MnCdSe2 [P3m1] | r2SCAN+rVV10 | m_n* parallel to the (001) plane 0.19 m_0 | electron mass parallel to the c-axis 0.23 m_0
In2CdSe4 [I-42m] | r2SCAN+rVV10 | m_n* parallel to the (001) plane 0.15 m_0 | electron mass parallel to the c-axis 0.16 m_0 [experiment: In2CdSe4 (phase not stated): electron mass 0.15 m_e, electron mass 0.15 m_e (approximate, nearly independent of composition across the In2CdSe4-CdIn2Te4 alloys, thermoelectric power)]
OsNpCsO6 [Imma] | DFT-r2SCAN | electron mass parallel to the c-axis 1.5 m_0 | electron effective mass along [100] 2.9 m_0 | b-axis electron effective mass 5.0 m_0
YNd2Tl3Te6 [C2/m] | r2SCAN+rVV10 | electron effective mass along [100] 0.41 m_0 | b-axis electron effective mass 0.45 m_0 | electron effective mass perpendicular to the ab plane 3.9 m_0
MnBi6Se10 [R-3m] | r2SCAN+rVV10 | m_n* parallel to the (001) plane 0.15 m_0 | electron mass parallel to the c-axis 3.3 m_0
Np2H2IBr3 [P3m1] | r2SCAN+rVV10 | m_n* parallel to the (001) plane 18 m_0
GeTeBr [C2/m] | r2SCAN+rVV10 | b-axis electron effective mass 0.23 m_0 | electron effective mass in a direction tilted 25 degrees from the perpendicular to the ab plane 0.64 m_0 | effective electron mass m*_e (∥ [10−1]) 1.1 m_0
Zr3Sr2O8 [C2/m] | DFT-r2SCAN | effective electron mass at 6° to the c direction 0.80 m_0 | b-axis electron effective mass 1.5 m_0 | effective electron mass at 6° to the a* axis 3.3 m_0